Simulation summary

Formula & Symmetry & Case & Method & Remark & Result \\
\hline
ruthenium aluminide (RuAl) & Pm-3m & Ag incorporated on the Ru sublattice (Ag(Ru)), rich limits from the elemental reference phases or the onset of spontaneous vacancy formation, neglecting secondary compound phases & RPBE on r²SCAN geometries & not checked against measurements & solution energy (Ru-rich, Ag from bulk Ag) 0.62 eV; solution energy (Al-rich, Ag from bulk Ag) -0.65 eV \\
interstitial hydrogen in amorphous gallium zinc oxide (Ga:Zn = 5:1) & - & realization no. 8 of the 174-atom cell & HSE06 (relaxed in HSE06) + transition-state theory with r²SCAN prefactors & a learned potential made the glass; the activation energy is too high, to judge by measurements & log10 of the defect's diffusivity in cm²/s (charge +1, at 100 °C) -18.7; log10 of the defect's diffusivity in cm²/s (charge +1, at 200 °C) -14.9; log10 of the defect's diffusivity in cm²/s (charge +1, at 300 °C) -12.4; log10 of the defect's diffusivity in cm²/s (charge +1, at 400 °C) -10.7 \\
molybdenum phosphide (MoP) & P-6m2 & freestanding (0001) thin film (t = 0.8 nm), 5-atomic-layer slab, Mo termination on both surfaces, ordered O overlayer adsorbed on the upper one at a coverage of 5.5 atoms/nm², 300 K, current ∥ [11-20] & PBEsol + non-self-consistent spin-orbit coupling on rescaled r²SCAN geometries & not checked against measurements & ballistic conductance per width (Fermi level shifted by -0.2 eV) 7.60 G₀/nm; ballistic conductance per width (Fermi level shifted by -0.1 eV) 7.15 G₀/nm; ballistic conductance per width (Fermi level shifted by +0.1 eV) 5.16 G₀/nm; ballistic conductance per width (Fermi level shifted by +0.2 eV) 4.55 G₀/nm \\
reactant complex of the gas-phase oxidative addition MoCp2 + SiH2Cl2 → Mo(SiH2Cl)Cp2Cl & - & on the triplet surface & PBE0-D3(BJ)//ωB97X-D3(BJ) & not checked against measurements & enthalpy at 298 K relative to the separated reactants -17.0 kJ/mol \\